compound	space group	system	method	result
tetragonal Ce$_3$Hg	I4/mmm	-	DFT (PBEsol)	mean density of states in a window of roughly ±0.2 eV centred on E$_F$ 3.400 states/eV per atom; average Fermi velocity 1.563 10⁵ m/s; spin polarisation of the electronic states near the Fermi level 23.61 %; max. atomic spin moment m$_s$ 0.353 Bohr magnetons
hexagonal TaWS$_2$Se$_2$	P$\bar{6}$m2	+1.5% isotropic strain within the (0001) plane	optB88-vdW	mean density of states in a window of roughly ±0.2 eV centred on E$_F$ 0.472 states/eV per atom; strain energy 6.643 meV per atom; mean biaxial stress (tension positive) 3.356 GPa
Ag2CdGeO4	P-3m1	-	r2SCAN meta-GGA	mean density of states in a window of roughly ±0.2 eV centred on E$_F$ 0.319 states/eV per atom
trigonal FeCo$_4$Ni$_3$	P3m1	[11$\bar{2}$0]–[1$\bar{1}$00] shear strain: +1.8%	TPSS	mean density of states in a window of roughly ±0.2 eV centred on E$_F$ 1.017 states/eV per atom; spin polarisation of the electronic states near the Fermi level -66.04 %; max. atomic spin moment m$_s$ 2.318 Bohr magnetons
orthorhombic NbWO$_4$	Cmmm	+1.5% uniaxial deformation along [100], cell otherwise fixed	DFT (PBE)	mean density of states in a window of roughly ±0.2 eV centred on E$_F$ 0.481 states/eV per atom
cubic W$_6$GaAl	Pm$\bar{3}$	-	DFT-LDA	mean density of states in a window of roughly ±0.2 eV centred on E$_F$ 0.404 states/eV per atom
monoclinic ZrTiSiGe	Pm	-	DFT (PBE)	mean density of states in a window of roughly ±0.2 eV centred on E$_F$ 0.270 states/eV per atom
rhombohedral CdZnTe$_2$	R$\bar{3}$m	-	DFT (PBE)	mean density of states in a window of roughly ±0.2 eV centred on E$_F$ 0.478 states/eV per atom; average Fermi velocity 5.273 10⁵ m/s
orthorhombic Hf$_3$ZrTiN$_5$	Imm2	-1.5% isotropic strain within the (001) plane	DFT (PBE)	mean density of states in a window of roughly ±0.2 eV centred on E$_F$ 0.330 states/eV per atom; strain energy 8.656 meV per atom; mean biaxial stress (tension positive) -8.272 GPa
trigonal ReWS$_2$Se$_2$	P3m1	pressurized to 4.5 GPa	rev-vdW-DF2	mean density of states in a window of roughly ±0.2 eV centred on E$_F$ 0.419 states/eV per atom
orthorhombic SrPbRu$_2$O$_6$	Amm2	-	DFT (PBE)	mean density of states in a window of roughly ±0.2 eV centred on E$_F$ 0.548 states/eV per atom
MoAg	Cmmm	+1% uniaxial strain along [001]	DFT (PBE)	mean density of states in a window of roughly ±0.2 eV centred on E$_F$ 0.685 states/eV per atom; average Fermi velocity 5.609 10⁵ m/s
orthorhombic TaTi$_3$Si$_4$	Pmmm	pressurized to 4.5 GPa	LAK	mean density of states in a window of roughly ±0.2 eV centred on E$_F$ 0.507 states/eV per atom
orthorhombic SrScSn$_2$Si$_2$	Amm2	-1.5% isotropic strain within the (001) plane	DFT-LDA	mean density of states in a window of roughly ±0.2 eV centred on E$_F$ 0.457 states/eV per atom; mean biaxial stress (tension positive) -1.620 GPa
cubic Be$_2$Ge	Fm$\bar{3}$m	+0.75% isotropic strain within the (110) plane	DFT (PBE)	mean density of states in a window of roughly ±0.2 eV centred on E$_F$ 0.098 states/eV per atom; strain energy 0.848 meV per atom; mean biaxial stress (tension positive) 1.487 GPa
monoclinic Ge$_5$Sn$_3$	Pm	-	r2SCAN meta-GGA	mean density of states in a window of roughly ±0.2 eV centred on E$_F$ 0.033 states/eV per atom
cubic Ti$_3$InN$_4$	Pm$\bar{3}$m	-	DFT (PBE)	mean density of states in a window of roughly ±0.2 eV centred on E$_F$ 0.504 states/eV per atom
Nb$_2$Se$_2$STe	-	atomically thin sheet	PW91	mean density of states in a window of roughly ±0.2 eV centred on E$_F$ 0.840 states/eV per atom
orthorhombic ZnZr$_2$NiIn	Cmmm	pressurized to 2.5 GPa	DFT (PBE)	mean density of states in a window of roughly ±0.2 eV centred on E$_F$ 0.587 states/eV per atom
cubic TiV$_2$	Fd$\bar{3}$m	+0.75% strain applied along the [111] axis	rev-vdW-DF2	mean density of states in a window of roughly ±0.2 eV centred on E$_F$ 2.669 states/eV per atom
tetragonal RbN$_2$	I4/mmm	-	PBEsol+D3(BJ)	mean density of states in a window of roughly ±0.2 eV centred on E$_F$ 0.598 states/eV per atom; average Fermi velocity 3.621 10⁵ m/s
tetragonal PtNi$_3$Al$_4$	P4/mmm	-4.5% uniaxial deformation along [110], cell otherwise fixed	DFT (PBE)	mean density of states in a window of roughly ±0.2 eV centred on E$_F$ 0.408 states/eV per atom
hexagonal CoZn	P$\bar{6}$m2	+2.25% isotropic strain within the (0001) plane	DFT (PBE)	mean density of states in a window of roughly ±0.2 eV centred on E$_F$ 1.162 states/eV per atom; average Fermi velocity 2.499 10⁵ m/s; spin polarisation of the electronic states near the Fermi level -68.55 %; max. atomic spin moment m$_s$ 1.432 Bohr magnetons; mean biaxial stress (tension positive) 5.572 GPa
cubic SrPbDySbO$_6$	F$\bar{4}$3m	keeping the SrBaDySbO$_6$ lattice	DFT (PBE)	mean density of states in a window of roughly ±0.2 eV centred on E$_F$ 0.669 states/eV per atom; spin polarisation of the electronic states near the Fermi level -100 %; max. atomic spin moment m$_s$ 4.818 Bohr magnetons
Mn3CuAu2Sn2	Amm2	-	vdW-DF-C09	mean density of states in a window of roughly ±0.2 eV centred on E$_F$ 0.684 states/eV per atom; spin polarisation of the electronic states near the Fermi level -20.34 %; max. atomic spin moment m$_s$ 3.149 Bohr magnetons
C15b ZrNi$_5$	-	-	PW91	mean density of states in a window of roughly ±0.2 eV centred on E$_F$ 1.157 states/eV per atom; spin polarisation of the electronic states near the Fermi level -21.94 %; max. atomic spin moment m$_s$ 0.266 Bohr magnetons
orthorhombic TiMoAl$_4$	Amm2	-	r2SCAN meta-GGA	mean density of states in a window of roughly ±0.2 eV centred on E$_F$ 0.405 states/eV per atom
cubic Fe$_7$Co	Im$\bar{3}$m	ε$_{biax}$ = +2% in the (001) plane, all other strains zero	r2SCAN meta-GGA	mean density of states in a window of roughly ±0.2 eV centred on E$_F$ 0.713 states/eV per atom; spin polarisation of the electronic states near the Fermi level -62.72 %; max. atomic spin moment m$_s$ 2.774 Bohr magnetons; strain energy 11.16 meV per atom; mean biaxial stress (tension positive) 7.375 GPa
Sr2SnRuO6	I4/m	-	WC	mean density of states in a window of roughly ±0.2 eV centred on E$_F$ 0.480 states/eV per atom; spin polarisation of the electronic states near the Fermi level -99.58 %; max. atomic spin moment m$_s$ 1.338 Bohr magnetons
hexagonal WReSe$_2$Te$_2$	P$\bar{6}$m2	-	DFT-LDA	mean density of states in a window of roughly ±0.2 eV centred on E$_F$ 0.472 states/eV per atom
CsCl-type ruthenium aluminide	-	pressurized to 5 GPa	DFT-LDA	mean density of states in a window of roughly ±0.2 eV centred on E$_F$ 0.728 states/eV per atom; average Fermi velocity 5.975 10⁵ m/s
orthorhombic YRu$_2$RhSi$_2$	Cmmm	[100]–[001] shear strain: +3.38%	DFT-LDA	mean density of states in a window of roughly ±0.2 eV centred on E$_F$ 0.662 states/eV per atom